Calculated properties

| compound | space group | case | functional | E_f [eV/atom] |
|---|---|---|---|---|
| Ca₁₆Mo₁₅SiO₄₈ | P1̄ | - | r2SCAN+U | -2.66 |
| ScInS3 | Cmc21 | - | rev-vdW-DF2 | -1.27 |
| ErAl₂Si₂ | P3̄m1 | - | DFT (r2SCAN) | -0.40 |
| CuHg₂BS₄ | I4̄ | - | DFT (r2SCAN) | -0.31 |
| Ba₁₅MgO₄F₂₄ | Cm | - | PBE0 | -3.74 |
| hafnium monosulfide | P4/nmm | - | DFT (r2SCAN) | -1.45 |
| Bi₂SbTe | R3̄m | - | DFT (r2SCAN) | -0.02 |
| CuAs₂ | P2₁/c | - | DFT (r2SCAN) | -0.01 |
| lutetium orthovanadate | Cmcm | - | DFT (r2SCAN) | -3.17 |
| Sc5SbTe5 | Cm | - | DFT (r2SCAN) | -1.38 |
| YAl₂Si₂ | P3̄m1 | - | DFT (r2SCAN) | -0.41 |
| Mn₂Fe₃Ga₃ | Pmmm | - | DFT (r2SCAN) | -0.13 |
| Ba8SrCa7Mo8F56 | P1 | - | r2SCAN+U | -3.65 |
| CrTi₂F₉ | P3̄m1 | - | DFT (r2SCAN) | -3.45 |
| Zr₂NiAl₃ | R3̄m | - | DFT (r2SCAN) | -0.64 |
| Ni₉GaB₈ | Cmcm | - | DFT (r2SCAN) | -0.24 |
| Ca4Mn3SbO12 | P-1 | - | r2SCAN+U | -2.53 |
| Ta₂Nb₅Mo₄ | C2/m | - | DFT (r2SCAN) | -0.13 |
| YSbSe₃ | Pnma | - | r2SCAN+rVV10 | -1.21 |
| K₆BeO₄ | P6₃mc | - | r2SCAN+rVV10 | -1.52 |
| AgCuCdSiS₄ | I4̄ | - | HSE06+D3 | -0.59 |
| Na₆MgO₄ | P6₃mc | - | r2SCAN+rVV10 | -1.67 |
| WCo2B4 | Immm | - | DFT (r2SCAN) | -0.29 |
| CaAl₂₈O₄₂ | R3̄ | spin-restricted | DFT (r2SCAN) | -3.10 |